DFT results

[r2SCAN, from the elastic constants] NaEuCu2F8 (I422, no. 97): polycrystalline P-wave velocity V_P = 4.75 km s⁻¹, v_t (polycrystal) = 2.53 km s⁻¹, Debye temperature θ_D calculated from elastic constants = 360 K
[r2SCAN] VOs2Be (Fm-3m, no. 225): mass per unit volume = 14.74 g/cm³, atomisation energy per atom = 6.49 eV per atom, total density of states (TDOS) at E_F = 0.49 per eV per atom
[r2SCAN] Li3Tc3Ir4Pd2 (P-6m2, no. 187): shear modulus of elasticity = 81 GPa
[r2SCAN] Ba2CdPb (Fm-3m, no. 225): shear modulus of elasticity = 17.5 GPa, Young's modulus = 43 GPa
[r2SCAN] MnAu4 (P-3m1, no. 164): mass per unit volume = 16.26 g/cm³, energy above the lowest-energy combination of other phases = 120 meV per atom, atomisation energy per atom = 3.46 eV per atom, total density of states (TDOS) at E_F = 0.35 per eV per atom [observed: MnAu4 (ordered tetragonal, I4/m): density 16.7 g/cm³]
[r2SCAN] barium tungstate (Cmcm, no. 63): mass per unit volume = 5.54 g/cm³, energy above the lowest-energy combination of other phases = 57 meV per atom, atomisation energy per atom = 6.38 eV per atom [observed: BaWO4 (tetragonal, I41/a): density 6.4 g/cm³]
[r2SCAN+rVV10] Cs4KBr5 (R-3m, no. 166): atomic volume = 44.4 Å^3/atom
[HSE06] LiCu3ZrSe4 (P-43m): calculated E_g = 2.67 eV
[a learned potential, at 300 K with vibrations, on a structure that the potential relaxed and DFT didn't] MnMo2O7 (R-3, no. 148): finite-temperature volume V at 300 K (MLIP, vibrations included) = 19.52 Å^3/atom
[r2SCAN] Ag2Ba2MnO2Se2 (I4/mmm): atomic volume = 20.4 Å^3/atom
[PBEsol's bands and phonons, by Fröhlich's formula] Au3NbTe4 (P-43m, no. 215): Fröhlich α (greater of the electron and hole values) = 0.3
[r2SCAN+U+V (U and V by linear response)] Co2(PO4)F (I41/amd, no. 141), element: Co: highest r2SCAN+U+V on-site magnetic moment = 2.67 Bohr magnetons